r2SCAN-D4//ωB97X-D3(BJ) run on gas-phase EI fragmentation PtO(OH) + e⁻ → [Pt(OH)]⁺ + O + 2e⁻ (remark: not checked against measurements) finished: thermochemical threshold energy at 0 K = 14.15 eV
B2GP-PLYP-D3(BJ)//ωB97X-D3(BJ) run on reaction CH₂FI(g) + e⁻ → CH₂F⁺(g) + I⁻(g) + e⁻ (remark: not checked against measurements) finished: thermochemical threshold energy at 0 K = 8.28 eV
ωB97M-V//ωB97X-D3(BJ) run on the gas-phase dissociative electron attachment e⁻ + GeHF2Cl → GeF2Cl + H⁻ (remark: not checked against measurements) finished: thermochemical threshold energy at 0 K = 2.70 eV
ωB97M-V//ωB97X-D3(BJ) run on the gas-phase dissociative ionization e⁻ + RuO(OH) → RuO⁺ + OH + 2 e⁻ (remark: not checked against measurements; a ground state's spin is unsure) finished: thermochemical threshold energy at 0 K = 12.20 eV